Computed values

MgMoO₄ (Cmcm), neutral Cu in an interstitial position, 36 atoms per supercell
functional: PBEsol+U
total spin magnetic moment of the cell: 1 Bohr magnetons
maximum atom-resolved spin moment: 0.619 Bohr magnetons